Calculated properties

Crystal & Symmetry & Method & Remark & ΔE_mix vs. I4/mmm Gd2CuO4 and I4/mmm Y2CuO4 [meV atom⁻¹] \\
\hline
Cu2GdO8Y3 & Amm2 & DFT (PBEsol) & doubtful: the cell and its end members may not have kept one structure & 0.311 \\
CuGdO4Y & Cmcm & DFT (PBEsol) & doubtful: the cell and its end members may not have kept one structure & 0.968 \\